Task: estimate the DFT (LDA) result for ZrPbO3 (Amm2, No. 38) (remark: doubtful: it includes the strain energy of another functional's geometry).
Answer: relative energy vs. the Pm-3m polymorph -49.79 meV/atom

Q: What does DFT (LDA) give for rhombohedral Sb (R-3m, No. 166) (remark: doubtful: it includes the strain energy of another functional's geometry)?
A: The relative energy vs. the Pm-3m polymorph is -48.92 meV/atom.

Task: estimate the LDA+U result for TiPbO3 (P4/mbm, No. 127).
Answer: relative energy vs. the Pm-3m polymorph 0.00 meV/atom

Q: What does WC give for SnCaO3 (Amm2, No. 38) (remark: doubtful: it includes the strain energy of another functional's geometry)?
A: The relative energy vs. the Pm-3m polymorph is -27.44 meV/atom.

Q: What does WC give for rhombohedral BiAlO3 (R3c) (started as R3c) (remark: doubtful: it includes the strain energy of another functional's geometry)?
A: The relative energy vs. the Pm-3m polymorph is -44.68 meV/atom.

Task: estimate the DFT-PBEsol result for delta-PbCsI3 (remark: doubtful).
Answer: relative energy vs. the Pm-3m polymorph -52.70 meV/atom

Q: What does DFT (r2SCAN) give for rhombohedral TiBaO3 (remark: doubtful: it includes the strain energy of another functional's geometry)?
A: The relative energy vs. the Pm-3m polymorph is -7.83 meV/atom.

Q: What does PW91 give for YAlO3 (Pnma) (remark: doubtful: it includes the strain energy of another functional's geometry)?
A: The relative energy vs. the Pm-3m polymorph is -133.0 meV/atom.

Task: estimate the LAK result for Si (Pm-3m) (started as R-3m) (remark: doubtful: it includes the strain energy of another functional's geometry).
Answer: relative energy vs. the Pm-3m polymorph 0.26 meV/atom

Task: estimate the DFT (LDA) result for tetragonal NaNbO3 (P4/mbm).
Answer: relative energy vs. the Pm-3m polymorph -23.75 meV/atom

Task: estimate the DFT-PBE result for CsPbCl3 (Amm2) (remark: doubtful: it includes the strain energy of another functional's geometry).
Answer: relative energy vs. the Pm-3m polymorph -7.92 meV/atom

Task: estimate the DFT-PBEsol result for orthorhombic perovskite PbBaO3 (starting space group Imma).
Answer: relative energy vs. the Pm-3m polymorph -25.71 meV/atom

Q: What does PET-OMAD-S (machine-learned potential) give for bcc Sn (remark: doubtful: it includes the strain energy of another functional's geometry)?
A: The relative energy vs. the Pm-3m polymorph is -15.48 meV/atom.

Task: estimate the PET-MAD-S 1.6 (machine-learned potential) result for SnSrO3 (P4/mbm, No. 127).
Answer: relative energy vs. the Pm-3m polymorph -20.75 meV/atom

Q: What does DFT (r2SCAN) give for AgNbO3 (R3c)?
A: The relative energy vs. the Pm-3m polymorph is -28.94 meV/atom.

Task: estimate the DFT (LDA) result for HfPbO3 (P4mm, No. 99).
Answer: relative energy vs. the Pm-3m polymorph -26.67 meV/atom

Q: What does WC give for PbCsBr3 (Amm2, No. 38) (remark: doubtful: it includes the strain energy of another functional's geometry)?
A: The relative energy vs. the Pm-3m polymorph is -9.31 meV/atom.

Q: What does DFT-PBE give for RbF (P63/mmc, No. 194)?
A: The relative energy vs. the Pm-3m polymorph is -68.63 meV/atom.

Task: estimate the DFT (r2SCAN) result for bcc In (remark: doubtful: it includes the strain energy of another functional's geometry).
Answer: relative energy vs. the Pm-3m polymorph -20.20 meV/atom

Q: What does DFT-PBE give for ZrSrO3 (Imma, No. 74)?
A: The relative energy vs. the Pm-3m polymorph is -38.72 meV/atom.

Q: What does DFT (r2SCAN) give for cubic ReO3 (Pm-3m) (started as R-3c)?
A: The relative energy vs. the Pm-3m polymorph is -4.00 meV/atom.

Task: estimate the TPSS result for TiSrO3 (R3m, No. 160) (remark: doubtful: it includes the strain energy of another functional's geometry).
Answer: relative energy vs. the Pm-3m polymorph 2.47 meV/atom

Q: What does rigid-ion Morse (force field) give for CaZrO3 (I4/mcm)?
A: The relative energy vs. the Pm-3m polymorph is -86.58 meV/atom.